DFT results

| Compound | Space group | Case | Functional | Remark | Result |
|---|---|---|---|---|---|
| *Si₃H₈ + *Cl → *SiH₃SiH₂SiH₂ + *HCl on tetragonal WSi₂(112), Si-terminated, with 8.0 Cl/nm² preadsorbed | - | surface cell area 1.24 nm² | rev-vdW-DF2 | this method missed its lab check on clean surfaces' barriers; the surface itself rearranges; the layer rearranges into a lower form than its reference; the layer has a lower arrangement that the search missed; the barrier may be too high, as the path starts above the reactants' lowest state; the layer rearranges into a higher form than its reference, and a lower one may exist; may include a further rebuilding of the surface | activation energy relative to the separately adsorbed reactants 1.96 eV; activation energy of the reverse reaction from the separately adsorbed products 1.04 eV |
| w-aluminum nitride | - | O_N–Sc_Al center, lowest-energy configuration for each charge state | DFT-HSE06 | not checked against measurements | change in defect formation energy at -1.5% volumetric strain under hydrostatic deformation, charge state 0 151 meV; change in defect formation energy at +1.5% volumetric strain under hydrostatic deformation, charge state 0 -149 meV; E_form(ε_biax = -2%) − E_form(ε_biax = 0), (001) plane, q = 0 313 meV; E_form(ε_biax = +2%) − E_form(ε_biax = 0), (001) plane, q = 0 -370 meV; formation enthalpy change of the defect in charge state 0 with uniaxial loading along [100] to -1% strain, preferred orientation 50 meV; formation enthalpy change of the defect in charge state 0 with uniaxial loading along [100] to +1% strain, preferred orientation -72 meV |
| In-Zn-O in the amorphous phase (In:Zn at. ratio 2:1) | - | In atom (with a share of the trapped electrons; neighbours O at 2.11, 2.14, 2.17 and 2.19 Å; nearest metal In at 2.92 Å; 4.39 Å from the defect) at interstitial H (charge -1; as a hydroxyl; nearest metals Zn at 2.5 Å, Zn at 2.6 Å, Zn at 2.6 Å, In at 2.7 Å and In at 2.8 Å) | HSE06 on r²SCAN geometries | such values missed their lab check, which had only other elements; a learned potential made the glass; it may ionize in a larger cell; metals trap two of the electrons, and in HSE06 such forms are almost never as stable as charge +1 | C_Q (e²qQ/h) of ¹¹⁵In 146 MHz; electric field gradient asymmetry parameter 0.32 |
| OH-terminated α-cristobalite SiO₂(101) with 4.9 OH nm⁻² as single silanols | - | reaction O-SiH3* + Me2NNH2 → O-SiH2(NHNMe2)* + H2 (co-reactant's ligand exchange; following O-H* + SiH3(NiPr2) → O-SiH3* + HNiPr2; the grafted Si is bonded to one O of the surface), 1.63 nm² supercell | RPBE//r²SCAN+rVV10 | not checked against measurements | binding energy of the reactant to the surface (negative if bound) -0.18 eV; overall reaction energy ΔE (isolated reactants → isolated products) -0.43 eV; net energy change from isolated reactants to isolated products at the most favorable site examined -0.55 eV; reaction energy from isolated reactants to adsorbed products (before desorption) -0.43 eV; desorption energy of the gas-phase product 0.00 eV |
| 4H-silicon carbide | - | Ru_Si, 4H polytype, charge +1, spin 1/2, on the hexagonal site of Si, about C1 symmetry, nucleus: Si with 4 C at 1.88 to 1.91 Å, 3.11 Å from the atom with the most spin | r²SCAN on HSE06 geometries | sensitive to the k-mesh | site spin magnetisation (Voronoi-cell integration) 0.019 electrons |
| zirconium disilicide (ZrSi₂) | Cmcm, #63 | randomly distributed substitutional F on Si sites, mean over directions with stationary atoms, defect-to-lattice-site ratio 5.9:100, or 9% of the silicon positions | r²SCAN + Kubo-Greenwood on PBEsol geometries | many defects may have changed form on relaxing | residual electrical resistivity 224 μΩ·cm; ratio of residual resistivity ρ0 to defect content 38 μΩ cm per % of sites |
| hydroxylated α-Al₂O₃(0001) surface with 15.3 nm⁻² of bridging OH | - | reaction O-H* + ZnMe2 → O-ZnMe* + CH4 (first ligand exchange), 1.37 nm² supercell | rev-vdW-DF2//r²SCAN+rVV10 | not checked against measurements | binding energy of the reactant to the surface (negative if bound) -0.54 eV; overall reaction energy ΔE (isolated reactants → isolated products) -1.23 eV; reaction energy from isolated reactants to adsorbed products (before desorption) -1.37 eV; desorption energy of the gas-phase product 0.14 eV |
| Ge (Fd-3m) substitutionally doped with 1.4×10²¹ cm⁻³ Cd (3.12 at.%) | - | periodically repeated neutral dopants, lattice constants fixed at the undoped r2SCAN values, no SOC, L-point conduction band edge | DFT-r2SCAN | not checked against measurements | change in energy on doping of the lowest level arising from the conduction band edge splitting 0.079 eV; spectral weight of the lowest sublevel of the split CBM 71 %; shift with doping of the next-to-lowest level of the split conduction band minimum (CBM) 0.471 eV; spectral weight of the second-lowest level of the split conduction band edge 15 % |
| reaction ScCp2Cl* → Sc(cyclo[CCHCHCHCH])CpCl* + H* on Al/Sc-terminated Al3Sc(111) precovered with 6.9 CH3 per nm² | - | surface cell area 2.03 nm² | rev-vdW-DF2 | this method missed its lab check on clean surfaces' barriers; the barrier may be far too high, as the path may not begin at the reactant's lowest pose; the surface itself rearranges; the layer rearranges into a higher form than its reference, and a lower one may exist; it binds differently on the clean surface | transition-state destabilization relative to the clean surface, both energies referenced to the gas (positive = less stable) 1.87 eV |
| bare hexagonal La₂O₃(0001) surface | - | Si atom (in SiH3; bonded to 3 H, and to 2 La of the surface) of reacted Si2H6 (split into SiH3 (on O) and SiH3 (on La)), surface concentration Γ = 0.83 nm⁻² | HSE06 ΔSCF on r²SCAN+rVV10 geometries | not checked against measurements; other products may be lower; a little less sure, as it converged slowly | Si 2p3/2 BE shift (reference: Si attached to Si and 3 H in Si₂H₆ vapor) -2.77 eV |
| Ga-Zn-O in the amorphous phase (Ga:Zn at. ratio 2:1) | - | O atom (bonded to 1 Ga and 2 Zn; 3.52 Å from the defect) at an O vacancy with one H 3.0 Å away (charge -1; as H on metal; the missing O was bonded to 2 Ga and 2 Zn; the metals nearest to the vacant site are Ga at 1.1 Å, Ga at 1.7 Å, Zn at 2.5 Å, Ga at 3.2 Å and Zn at 3.4 Å) | LAK on r²SCAN geometries | such values missed their lab check; a learned potential made the glass; metals trap two of the electrons; includes a lasting rearrangement of the glass; the sign means little, as η is near 1 | ¹⁷O quadrupolar coupling constant C_Q 2.67 MHz |
| Ge(100)-(2×1) surface made up of H–Ge–Ge–SH dimers with all SH groups on one side of the row | - | band of the Mo-Cl stretch of Cl bonded to Mo (mixed with the skeletal bend at Mo bonded to Cl, two O and S; one mode per cell) at the reacting site after the step S-H* + MoO2Cl2 → S-MoO2Cl* + HCl, cell area 1.3 nm² | DFT-PBEsol | the product may have lower forms | harmonic wavenumber 413 cm-1 |
| clean (110) face of GaAs | - | reaction PH3(g) → PH2* + H* (dissociative adsorption; PH2 goes to the Ga atom and H to the Sb atom) at two bonded surface atoms (bare Ga and bare Sb), 1.35 nm² surface cell | HSE06-D3(BJ)//r²SCAN+rVV10 | r2SCAN+rVV10 missed its lab check on barriers | energy barrier measured from the adsorbed state 1.54 eV; ETS − E(separated reactants) 0.60 eV; reverse reaction barrier 0.62 eV |
| gas-phase protolysis Ti(CH3)2Cp2 + HCl → Ti(CH3)2CpCl + CpH | - | - | ωB97X-D3(BJ) | - | d(Ti-C) for the reacting bond of reactant 1 2.36 Å; Mayer bond order of the reacting Ti-C bond in the first reactant 1.91; net charge on the Ti atom in reactant 1 by Hirshfeld partitioning 0.34 e; H–Cl interatomic distance for the bond undergoing reaction in the second reactant 1.28 Å; Mayer bond order (MBO) of the reactive H–Cl bond in the second reactant 0.99 |
| Si2CN4 | Aea2 | interstitial Pt, in the growth that favours it most, with chemical potentials relative to the elements of 0 eV for Pt | r²SCAN with HSE06 band edges | a lower state may be missing; an unsure finite-size correction; not checked against measurements | E_form at the VBM (q = +3) 0.10 eV; E_form at the VBM (q = +2) -0.35 eV; E_form at the VBM (q = -3) 16.05 eV; E_form at the VBM (q = -4) 21.84 eV |
| diamond cubic silicon | Fd3̄m, #227 | Zn_Si–Liᵢ center, charge 0, nearly C3v symmetry, atom: the defect's Li, with 1 Zn and 9 Si as neighbours | DFT-r2SCAN | a nearby empty level may soften the modes too much | maximum eigenvalue of the atom's 3×3 on-site Hessian block (all other atoms frozen) 4.59 eV/Å²; second-largest eigenvalue of the single-atom Hessian (all other atoms frozen) 3.82 eV/Å²; smallest eigenvalue of the on-site force-constant matrix with all other atoms held fixed 3.74 eV/Å² |